Simulation summary

Compound  Case  Theory  Remark  Zn 1s binding energy shift without final-state effects, relative to the Zn average in the defect-free film [eV]  ΔE_B(Zn 1s, initial state) with respect to the same site in the defect-free cell [eV]
amorphous InGaZnO4 (cooled at 270 K/ps)  Zn atom (bonded to 4 O; 3.78 Å from the defect) at an O vacancy holding one H (charge -1; as H on metal; the missing O was bonded to 2 In and 1 Ga; nearest metals Ga at 1.6 Å, In at 2.1 Å, In at 2.7 Å, Ga at 3.5 Å and Ga at 3.6 Å)  DFT (r2SCAN)  not checked against measurements; a learned potential made the glass; it may ionize in a larger cell; metals trap two of the electrons, and in HSE06 such forms are almost never as stable as charge +1; without the cell's charged background, about 0.2 eV higher per unit of positive charge; with the core hole its sign may differ  0.24  -0.02